amorphous In-Ga-Zn oxide (In:Ga:Zn = 1:2:1), Zn atom (neighbours O at 1.87, 1.95 and 1.96 Å; nearest metal Ga at 2.98 Å; 1.88 Å from the defect) at an O vacancy (charge +1; the missing O was bonded to 2 Ga and 1 Zn; nearest metals Ga at 1.9 Å, Zn at 1.9 Å, Ga at 1.9 Å, Ga at 3.1 Å and Ga at 3.3 Å)
functional: DFT-r2SCAN
remark: not checked against measurements; a learned potential made the glass; the structure isn't a minimum in HSE06; the isotropic part lacks core polarization; this form is never the stable one in HSE06
⁶⁷Zn isotropic hyperfine parameter A_iso: 31.1 MHz
⁶⁷Zn hyperfine tensor eigenvalue closest to zero: 24.3 MHz
⁶⁷Zn hyperfine coupling A_yy (intermediate-magnitude principal value): 26.4 MHz
⁶⁷Zn hyperfine tensor eigenvalue of greatest magnitude: 42.6 MHz

gas-phase dissociative electron attachment e⁻ + SbMe3 → SbMe2 + CH3⁻
functional: ωB97M-V//ωB97X-D3(BJ)
remark: not checked against measurements
thermodynamic threshold (T = 0 K): 2.45 eV

amorphous InGaZnO₄, Ga atom (bonded to 5 O; to 4 O without the defect; 3.37 Å from the defect) at interstitial H (charge -1; as a hydroxyl; nearest metals Zn at 2.4 Å, Zn at 2.4 Å, Zn at 2.5 Å, In at 2.7 Å and Ga at 2.8 Å)
functional: DFT-r2SCAN
remark: such values missed their lab check; a learned potential made the glass; metals trap two of the electrons, and in HSE06 such forms are almost never as stable as charge +1; includes a lasting rearrangement of the glass
⁷¹Ga NMR quadrupolar coupling parameter C_Q: 20.7 MHz
electric field gradient asymmetry parameter: 0.44

gas-phase formation of SiHCl₂CH₂CH₃ and AlH(C₂H₅)₂ from SiH₂Cl₂ and Al(C₂H₅)₃ via ligand exchange
functional: transition-state theory with Eckart tunneling on r2SCAN-D4//ωB97X-D3(BJ)
remark: not checked against measurements
log10 k at 100 °C (high-pressure limit, k in cm³ molecule⁻¹ s⁻¹): -22.8
log10 k at 200 °C (high-pressure limit, k in cm³ molecule⁻¹ s⁻¹): -21.4
log10 k at 300 °C (high-pressure limit, k in cm³ molecule⁻¹ s⁻¹): -20.4
log10 k at 400 °C (high-pressure limit, k in cm³ molecule⁻¹ s⁻¹): -19.6

cubic diamond (C), Os_C defect, net spin 1 μB at charge +1 and 0 μB at charge 0
functional: DFT-r2SCAN
remark: one charge would lose its carrier to a band; such values missed their lab check
photoluminescence linewidth at 0 K for recombination of a conduction-band electron with the defect in charge state +1: 0.17 eV

V_Se in free-standing monolayer SnSe (puckered)
functional: rev-vdW-DF2
remark: an unsure charge correction; its spin or shape changed in this method; such values missed their lab check
(+2/+1) CTL above the VBM: 0.07 eV
(+2/+1) CTL below the CBM: 0.95 eV
(+2/+1) transition level referenced to vacuum: -4.47 eV

chlorine-terminated m-HfO₂(-111) with a Cl surface density of 9.2 nm⁻², reaction Hf(HCOO)2* + 2 Cl* → Hf vacancy + HfCl2(HCOO)2(g) at a top Hf atom (originally bonded to 4 O and 3 Cl), 1.31 nm² cell
functional: r2SCAN+rVV10
remark: not checked against measurements; includes the strain of a crowded layer; may include a rearrangement of the surface
energy change on desorption of the etch product: 3.19 eV

Al-substituted Ga₀.₇₅Sc₀.₂₅N in the layered hexagonal phase, kept flat, with Al at 16.7% cation-site occupancy, stress-free, one quasi-random Ga28Sc12Al8N48 cell
functional: DFT-r2SCAN
remark: not checked against measurements
E − E_wz: 248.1 meV per formula unit

pristine Cu(111), reaction HfCpCl3 → HfCl3* + C5H5* (HfCpCl3 = trichloro(cyclopentadienyl)hafnium) at a full inhibitor layer of aniline (bound by aniline → C6H6N* + ½ H2; 5.4 per nm²), less one molecule per cell,, 1.48 nm² cell
functional: optB88-vdW//r2SCAN+rVV10
remark: not checked against measurements; the top may be a constrained point on the way into the layer
apparent barrier (transition state vs. separated reactants): 1.88 eV
activation barrier from the adsorbed state: 2.61 eV
transition-state destabilization by the inhibitor (positive if raised), inhibited minus uninhibited surface at their respective best sites: 1.70 eV

a-In–Ga–Zn–O with cation ratio In:Ga:Zn = 3:1:2, O atom (bonded to 1 In, 2 Ga and 1 Zn; 3.07 Å from the defect) at interstitial H (charge -1; as a hydroxyl; nearest metals Ga at 2.4 Å, In at 2.6 Å, Zn at 2.7 Å, In at 2.7 Å and In at 2.9 Å)
functional: DFT-r2SCAN
remark: not checked against measurements; a learned potential made the glass; metals trap two of the electrons, and in HSE06 such forms are almost never as stable as charge +1; includes a lasting rearrangement of the glass; without the cell's charged background, about 0.2 eV higher per unit of positive charge; with the core hole its sign may differ
initial-state O 1s core-level binding energy shift relative to the O average in the defect-free film: 0.20 eV
initial-state oxygen 1s core-electron binding energy minus that of the same atom without the defect: -0.13 eV

Ti-doped monoclinic Hf₀.₅Zr₀.₅O₂ (P21/c) with 6.25% of cation sites substituted, clamped to the polar phase's (111) plane at 0% biaxial strain, in its own lowest orientation, one quasi-random Hf15Zr15Ti2O64 cell
functional: DFT-PBEsol
remark: not checked against measurements
ε_r^S (static, mean): 26.5
clamped static ε_⊥, with the long axis at approx. 55° and the twofold axis at approx. 55° to the film normal and the normal within its acute angle: 22.8
mean electronic dielectric constant: 5.22
minimum principal value of the static relative permittivity tensor at fixed strain: 17.7
intermediate principal static dielectric constant at constant strain: 25.5
largest principal static ε_r at constant strain: 36.2

free-standing (-111) slab of monoclinic (P21/c) Hf₀.₅Zr₀.₅O₂ with 2 cation layers, Hf and Zr in alternate planes, bare
functional: r2SCAN+rVV10
remark: not checked against measurements
ECoN in cation layer 1 (numbered from the side with the higher vacuum level): 5.8
ECoN in cation layer 2 (numbered from the side with the higher vacuum level): 5.8

(100)-(2×1) Si₀.₅Ge₀.₅ with a single H on each dimer atom, after trading 6.5 H per nm² for F, reaction H(surface) + HF(g) → F(surface) + H2(g), 1.23 nm² cell
functional: (RPA+rSE)@PBEsol//r2SCAN+rVV10
remark: r2SCAN+rVV10 missed its lab check on metals; a rebuilt layer, which a real surface needn't reach; one random arrangement of the alloy
mean energy change of the reaction on going from zero to this coverage: -0.92 eV

perovskite-type SrTiO₃ in which barium replaces 3 of the strontium atoms in 4 formula units, lowest arrangement found, (110) film at 0% biaxial strain, space group Pm, pseudocubic axes a ≤ b
functional: DFT (LDA)
remark: not checked against measurements; for one orientation of the dopants; the cell is polar, so this may be a frozen ferroelectric's response; omits the quantum motion that keeps real SrTiO3 non-polar; includes local shifts around the defects
ionic polarisation (point-charge model, formal valences): 15.6 μC/cm²

bimolecular step Ti(N(CH₃)₂)2Cl₂(ad) + AlH₂(ad) → Ti(N(CH₃)₂)2Cl(ad) + AlH₂Cl(ad) on the Al-terminated γ-TiAl(110) slab
functional: harmonic transition-state theory on r2SCAN+rVV10//rev-vdW-DF2
remark: the same calculation in rev-vdW-DF2 missed its lab check on barriers; a bond is so stretched that an adsorbate may be little more than its pieces; the slab's lower magnetic state isn't used
300 °C reverse rate constant per site at unit coverages, log10(k/s⁻¹): 4.0

pristine C54 TiSi₂(001), N atom (bonded to H and 2 C, and to Ti of the surface) of intact adsorbed HNMe2, coverage 0.64 per nm²
functional: r2SCAN on r2SCAN+rVV10 geometries
remark: the thin slab distorts; the surface is metastable, as it has a lower form
net Bader charge of the nitrogen atom in the ground state: -1.21 e
Bader charge on N in the core-hole state, including the charge of the hole: -1.24 e
Bader electrons gained by the adsorbate upon core-hole creation (overestimates the charge transfer): 0.33

silicon (100) surface in the 2×1 reconstruction with one fluorine atom bonded to each dimer atom, C atom (in C2H5; bonded to 3 H and C) of reacted GaEt3 (split into C4H10FGa (with F from the slab, with no bond to the surface) and C2H5 (on Si)), coverage 0.85 per nm²
functional: HSE06 ΔSCF on r2SCAN+rVV10 geometries
remark: not checked against measurements; other products may be lower
shift in carbon 1s binding energy from that of carbon bonded to 3 H and one C in gaseous triethylgallium (TEG): 0.23 eV

amorphous SiO₂ with a surface OH density of 4.1 nm⁻², C atom (in a molecule with no bond to the surface; bonded to 3 C) of intact adsorbed benzaldehyde, coverage 0.69 per nm²
functional: r2SCAN+rVV10
remark: one small patch, and a learned potential made the glass; the surface is metastable, as it has a lower form; at best metastable, as a reacted form is lower
d_min(C–C): 1.40 Å
upper end of the C–C bond-length range: 1.44 Å
vertical distance above the highest heavy atom of the adsorbate-free surface: -0.4 Å

reaction Ru(CH2CHCHCH2)(PhEt)(g) + 32 O3(g) → Ru(s) + 12 CO2(g) + 32 O2(g) + 8 H2O(g), PhEt: ethylbenzene
functional: optB88-vdW//rev-vdW-DF2
remark: this method missed its lab check, putting depositions too far uphill
reaction energy without zero-point or thermal corrections: -110.53 eV
Gibbs free energy change at 200 °C for gaseous reactants and products each at 1 bar: -123.13 eV
Gibbs free energy change at 300 °C for gaseous reactants and products each at 1 bar: -125.88 eV
Gibbs free energy change at 400 °C for gaseous reactants and products each at 1 bar: -128.55 eV

C14 Laves phase Re₂Sc, r2SCAN structure
functional: LAK
areal ballistic conductance for transport normal to the (0001) plane: 0.635 ×10¹⁵ S/m²
areal ballistic conductance for transport normal to the (10-10) plane: 0.502 ×10¹⁵ S/m²
areal ballistic conductance for transport normal to the (11-20) plane: 0.510 ×10¹⁵ S/m²
areal ballistic conductance for transport normal to the (10-11) plane: 0.567 ×10¹⁵ S/m²

Si(001)–Si₄O₅N₂ interface, Si atom (bonded to 1 H at 1.48 Å, 1 O at 1.76 Å and 2 Si at 2.30 to 2.39 Å; bonded to the added H; 1.8 Å into the Si from the interface) at interstitial H (charge +1; 0.9 Å into the Si from the interface) in a stack
functional: r2SCAN ΔSCF on HSE06 geometries
remark: atoms' shifts narrowly missed their lab check; one small model of the interface; the frozen core made Si's shifts 12% too large in test molecules
Si 2p chemical shift relative to the same atom in the absence of the defect: 0.79 eV

gaseous YI2(OH), name: hydroxodiiodoyttrium
functional: r2SCAN-D4//ωB97X-D3(BJ)
remark: not checked against measurements
vertical ionization energy: 8.88 eV
adiabatic IP (cation undergoes rearrangement): 8.55 eV
adiabatic electron affinity (AEA): 1.36 eV

gas-phase reaction SiH3Me + H2O → SiH3(OH) + CH4
functional: transition-state theory on r2SCAN-D4//PBE0-D3(BJ)
remark: not checked against measurements; the barrier from the reactants' complex may be much higher
log10 of the pseudo-first-order rate coefficient (s⁻¹) at 200 °C under 100 Pa of the co-reactant: -16.1
log10 of the pseudo-first-order rate coefficient (s⁻¹) at 300 °C under 100 Pa of the co-reactant: -12.8
log10 of the pseudo-first-order rate coefficient (s⁻¹) at 400 °C under 100 Pa of the co-reactant: -10.4

H on the O site of o-Hf₀.₅Zr₀.₅O₂ sandwiched between TiN(111) electrodes having 5.6 more O per nm², 1.9 Å from the electrode's outer plane at interface 1, at a site bonded to 2 Hf + 3 Ti, 6.3×10¹³ per cm²
functional: LAK
remark: one site in one model; the oxide holds a little charge at the Fermi level; only its sign was checked against measurements
shift in electron barrier height (positive if the EWF increases): 0.12 eV